Computed values

Crystal  Symmetry  System  Method  Remark  Mean phonon-defect scattering rate τ⁻¹ at 0.5 THz from the force-constant perturbation VK alone [ns⁻¹]  Mean phonon-defect scattering rate τ⁻¹ at 1 THz from the force-constant perturbation VK alone [ns⁻¹]  Mean phonon-defect scattering rate τ⁻¹ at 1.5 THz from the force-constant perturbation VK alone [ns⁻¹]  Mean phonon-defect scattering rate τ⁻¹ at 2 THz from the force-constant perturbation VK alone [ns⁻¹]  Mean phonon-defect scattering rate τ⁻¹ at 3 THz from the force-constant perturbation VK alone [ns⁻¹]  Mean phonon-defect scattering rate τ⁻¹ at 4 THz from the force-constant perturbation VK alone [ns⁻¹]
GaInZnO4  R3m, no. 160  gallium-site titanium, ordered cell, defect charge +1, defect density 1e20 cm⁻³, scattering by free carriers not included  HSE06 (partly with r2SCAN force constants) + T-matrix and Boltzmann transport  the same calculation in r2SCAN missed its lab check on dopants that give free carriers; the defect's scattering is probably a little low; the real, disordered material conducts heat much less well  0.0040  0.056  0.26  0.84  24  16